Computed values

With r2SCAN on r2SCAN+rVV10 geometries, we obtain for a surface Ru atom (bonded to 2 H and 9 Ru, and to C of the adsorbate; 0.1 Å above the adsorbate-free surface's top heavy atom; one of 3 alike) beside intact adsorbed CF on Ru(0001), with a full layer of H in fcc hollows (coverage 0.99 per nm²) (remark: at best metastable, as a reacted form is lower; a bond of the surface opens) a ground-state Bader charge of Ru of 0.23 e, a Ru Bader charge (core-hole state, incl. hole charge) of -0.11 e and an initial-state Ru 3d5/2 CLS range over like atoms (max − min) of 0.06 eV.